First-principles data

PBE0@PBE run on NaLiO (space group P63/mmc) finished: calculated smallest direct gap = 5.114 eV